[transition-state theory on HSE06-D3(BJ)//r2SCAN+rVV10] non-crystalline InGaZnO4 with 6.9 surface OH groups per square nanometer, bis(ethylcyclopentadienyl)ruthenium adsorbed on a full inhibitor layer of (dimethylamino)trimethylsilane (bound by SiMe3(NMe2) + H* → SiC3H9* + C2H7N; 3.4 per nm²), simulation cell cross-section 1.16 nm² (remark: not checked against measurements; crowded by its periodic images; one patch of a glass that a learned potential made; the slab has a lower form; with estimated vibrations): Arrhenius activation energy of molecular desorption at 250 °C = 0.66 eV, lg(k_des/s⁻¹), molecular desorption, T = 150 °C = 10.4, lg(k_des/s⁻¹), molecular desorption, T = 250 °C = 11.9, lg(k_des/s⁻¹), molecular desorption, T = 350 °C = 12.9
[r2SCAN ΔSCF on r2SCAN+rVV10 geometries] bare β-Si3N4(0001), surface Si atom (bonded to 3 N, and to Cl of the adsorbate; 0.2 Å below the adsorbate-free surface's top heavy atom) beside the adsorbed product of the step HfCl3* → HfCl2* + Cl* (earlier: HfCl4 dissociates at its bond to Cl), coverage 0.67 per nm² (remark: its lab check passed, but had no case like this; the surface is metastable, as it has a lower form; the product may have lower forms): Si 2p3/2 core ionization energy (relative to the vacuum level of the surface with no adsorbate, calibrated using one experimental peak) = 106.23 eV, Si 2p3/2 core-level shift with respect to the substrate line = -0.58 eV, ΔBE_initial(Si 2p3/2) vs. substrate peak = -0.63 eV, final-state component of the Si 2p3/2 CLS (referenced to the substrate line) = 0.05 eV
[optB88-vdW//rev-vdW-DF2] reaction Ni(dmap)2(g) + 2 SiH3Cl(g) → NiSi2(s) + CH3N(CH3)CH2C(CH3)O(g) + CH3CHCH2(g) + CH3NCH2(g) + 2 H2(g) + 2 HCl(g) + H2O(g), dmap: 1-dimethylamino-2-propoxide (remark: this method missed its lab check, putting depositions too far uphill): electronic energy of reaction = 2.09 eV, reaction free energy at 200 °C with each gas at 1 bar = -2.13 eV, reaction free energy at 300 °C with each gas at 1 bar = -2.92 eV, reaction free energy at 400 °C with each gas at 1 bar = -3.72 eV
[DD-PBE0 on r2SCAN geometries] La interstitial in carbon-doped oxide (SiCOH) with CH3:Si = 2:3, charge state +1, averaged over cells (remark: not checked against measurements; the glass is a bond-switching model; charge or spin leaves the guest in some cells; a saddle is unconfirmed; a lower path may be missing): overall barrier to travel 10 Å from the most stable position = 3.84 eV
[CCSD(T)//PBE0-D3(BJ)] the gas-phase reaction TaCl4(OEt) → TaCl4 + OEt (remark: not checked against measurements): ΔH_diss(298 K) of the bond = 405.2 kJ/mol
[harmonic transition-state theory on rev-vdW-DF2] loss of one F atom from adsorbed MoF6 to the Mo(321) surface, leaving MoF5* and F* (remark: this method missed its lab check on barriers; it probably has a faster way to split; no saddle, as the path falls straight to the products; a reactant or product has no intact minimum; further bonds break past the saddle): log10 of the reverse rate coefficient in s⁻¹ per surface site at 300 °C, for unit coverages of the reacting species = -8.5
[HISS] Cl_O in amorphous In-Ga-Zn-O (In:Ga:Zn = 4:2:3), at an O site with original In–O bond lengths of 2.07, 2.10 and 2.17 Å, EF at the CBM, referenced to ½Cl2 and ½O2 (remark: a learned potential made the glass; not checked against measurements; one site in one model): defect formation energy E^f[X^q] for q = +1 = 1.46 eV
[r2SCAN] In-Ga-Zn oxide (amorphous, 2:1:1 metal atomic ratio), O atom (bonded to 3 In; to 3 In and 1 Ga without the defect; 1.45 Å from the defect) at interstitial H (charge -1; as a hydroxyl; nearest metals Ga at 2.4 Å, In at 2.7 Å, In at 2.7 Å, In at 2.8 Å and In at 2.8 Å) (remark: not checked against measurements; a learned potential made the glass; metals trap two of the electrons, and in HSE06 such forms are almost never as stable as charge +1; without the cell's charged background, about 0.2 eV higher per unit of positive charge; with the core hole its sign may differ): initial-state chemical shift of the O 1s binding energy from its mean in the defect-free film = -0.50 eV, O 1s binding energy shift in the initial-state approximation, relative to the same atom without the defect = -0.93 eV
[RPBE on rescaled r2SCAN geometries] TaN (space group P-62m), bound F–vacancy pair, with the vacancy on the Ta site,, energetically most favorable Ta site (remark: not checked against measurements): log10 of the vacancy concentration per host atom required to trap 50% of the F at 100 °C = -25.9, log10 of the vacancy concentration per host atom required to trap 50% of the F at 400 °C = -14.7, log10 of the vacancy concentration per host atom required to trap 50% of the F at 800 °C = -9.6
[LAK] B2 LuZn, geometry optimized at the r²SCAN level: G/A (ballistic) across (001) = 0.615 ×10¹⁵ S/m², G/A (ballistic) across (110) = 0.697 ×10¹⁵ S/m², G/A (ballistic) across (111) = 0.714 ×10¹⁵ S/m²
[PBEsol] polar orthorhombic (Pca21) ZrO2 with Ca on 3.12% of the cation sites and compensating vacancies on 1.56% of the O sites, (001) thin film under +2% biaxial strain, one quasirandom Zr31CaO63 supercell (remark: not checked against measurements): ⟨ε^S⟩, static relative permittivity = 29.0, out-of-plane static relative permittivity of the film, strain-clamped = 30.5, average ion-clamped dielectric constant ε∞ = 5.43, clamped static relative permittivity along a (long axis) = 24.0, εb at fixed strain (static) = 32.7, ε33^S (static, polar axis c) = 30.5
[r2SCAN-D4//ωB97X-D3(BJ)] gas-phase conversion of TaF5 to Ta(SiH3)F4 via silylation by SiH4 with release of HF (remark: not checked against measurements; the saddle lies below the separated products): enthalpy of the singlet transition state relative to the separated reactants at 298 K = 174.2 kJ/mol